Calculated properties

[DFT (PBEsol)] SrPbCdO2ICl (space group Cm): lowest optical phonon frequency at Γ (imaginary shown as negative) = 51.48 cm^-1, ε∞ (isotropic average) = 4.833, polarization-averaged long-wavelength refractive index = 2.199
[HSE06 hybrid DFT] ordered In0.2Ga0.4Al0.4As (space group I-4m2), uniaxial [110] strain of -3%: lowest optical phonon frequency at Γ (imaginary shown as negative) = 53.61 cm^-1